Calculations on the Be(Al)–C(N) pair in 2H-aluminium nitride (charge +1, spin 1/2, about Cs symmetry, nucleus: Al with 3 N at 1.86 to 1.88 Å and 1 C at 1.94 Å, 1.94 Å from the atom with the most spin) with DD-PBE0 on HSE06 geometries (remark: this charge is never the stable one; the isotropic part lacks core polarization) yield an isotropic ²⁷Al HFCC of -20.9 MHz and a b(²⁷Al) = (A∥ − A_iso)/2 of -0.45 MHz.
Calculations on C on O's site next to Ge on Al's site in α-Al2O3 (R-3c) (charge 0, spin 1/2, about C1 symmetry, nucleus: Al with 5 O at 1.86 to 2.05 Å and 1 C at 2.03 Å, 2.03 Å from the atom with the most spin) with HSE (remark: the isotropic part lacks core polarization) yield an isotropic ²⁷Al HFCC of 70.1 MHz and a b(²⁷Al) = (A∥ − A_iso)/2 of 8.03 MHz.